DFT results

crystal & symmetry & functional & electronic density of states near the Fermi level (within about 0.2 eV) [states/eV per atom] & average electron speed at the Fermi level [10⁵ m/s] \\
\hline
CuAl & P-6m2 & DFT (PBEsol) & 0.242 & 8.508 \\